HSE06 run on Zr6RuIn [R-3, rhombohedral], neutral interstitial In, supercell of 32 atoms finished: density of states within about 0.4 eV of the Fermi level = 0.736 states/eV per atom
r2SCAN run on Bi2Te3, neutral Bi vacancy (6-fold site) in a sheet, 30-atom cell finished: height between the outermost atoms = 6.558 Å, mean outward shift of the defect site's first shell of neighbours = -0.481 Å, largest shift of a host atom = 2.593 Å
r2SCAN run on ZrSn4S7Se3 [P3m1, trigonal], neutral Se antisite on the Sn site (site 1 of 4), 45-atom supercell, referenced to the pure elements (remark: doubtful: it includes the strain energy of another functional's geometry) finished: formation energy = 2.64 eV
BEEF-vdW run on Co3Al2B2 [Cmmm, orthorhombic], (100) facet, d_slab = 4.4 Å finished: magnetic moment = 0.26 μB per atom
PET-OMat-S (machine-learned potential) run on Fe3RuZn12 [Amm2, orthorhombic] (remark: not the ground state) finished: transverse speed of sound in a polycrystal = 2.587 km/s, elastic Debye temperature = 360.7 K
rVV10 run on WMoSSe3 [Pmc21, orthorhombic], atomically thin sheet, 2 ML (remark: doubtful) finished: ionization energy = 5.53 eV
PET-OMat-S (machine-learned potential) run on Ti3Co2Ga3 [P-62m, hexagonal] finished: lowest optical phonon at the zone centre (negative if imaginary) = 128.0 cm⁻¹
r2SCAN run on GaAlNSb [Cc, monoclinic], O substitutional on N, sublattice concentration 1/8 finished: lattice constant a = 7.464 Å, lattice constant b = 7.463 Å, lattice constant c = 6.282 Å, mean distance from the doped site to its 4 nearest neighbours = 2.159 Å, change in volume per atom = 0.957 %
HSE06 run on V7Co6 [R-3m, rhombohedral], (10-11) facet, d_slab = 11.9 Å finished: work function = 4.15 eV
vdW-DF run on ordered MgS0.2Se0.8 [Immm, orthorhombic], (010) facet, d_slab = 8.1 Å finished: electron affinity = 3.18 eV
r2SCAN+SOC run on Au6Ag2In [C2/m, monoclinic], (100) facet, d_slab = 8.7 Å finished: work function = 4.71 eV
r2SCAN run on AlBP2 [Pmn21], neutral Al interstitial, 32-atom cell, from the pure elements finished: formation energy = 1.97 eV
r2SCAN run on Ta2CN [P-6m2], (11-20) surface, 5.9 Å film finished: work function = 4.49 eV
HISS run on nickel(III) fluoride [R-3, rhombohedral], (11-20) facet, d_slab = 12.0 Å finished: electron affinity = 8.87 eV
PBEsol+DMFT run on Sc3MnAl3Si2 [P-62m, hexagonal], (10-10) facet, d_slab = 22.8 Å (remark: not the ground state) finished: calculated band gap = 0.00 eV
B1WC run on Na2LaTlI6 [R3] finished: calculated widest gap near the Fermi level = 4.056 eV, calculated gap between filled and empty levels = 4.056 eV